r2SCAN+rVV10 run on clean Mo(110) surface, band of the Mo-C stretch of CH3 bonded to Mo and Si (mixed with the skeletal bend at Si bonded to three C and three Mo; one mode per cell) at the reacting site after the step SiHMe3 → SiMe3* + H*, supercell cross-section 1.1 nm² (remark: such values missed their lab check in r2SCAN+rVV10; the product may have lower forms) finished: harm. freq. = 336 cm⁻¹, harmonic frequency of the deuterated isotopologue (D replacing H) = 294 cm⁻¹